First-principles data

At the LAK on r²SCAN geometries level, InGaZnO4:W (R3m, 25% substitution on the Ga site, [W] = 3.1×10²¹ cm⁻³) (crystal with Ga and Zn in separate layers, periodic array of neutral dopants, at the undoped r2SCAN lattice, site symmetry m, no spin-orbit coupling) (remark: not checked against measurements; another form is close in energy, and other methods may prefer it; its carriers are neither clearly free nor bound) shows a mean energy of the third-lowest majority-spin W d level in the conduction band (above the valence band edge) of 3.94 eV, a bottom of the third-lowest majority-spin W d level in the conduction band (above the valence band edge) of 3.26 eV, a top of the third-lowest majority-spin W d level in the conduction band (above the valence band edge) of 4.30 eV, a filling of the third-lowest majority-spin W d level in the conduction band of 0.0 % and a share on W of the third-lowest majority-spin W d level in the conduction band of 61 %.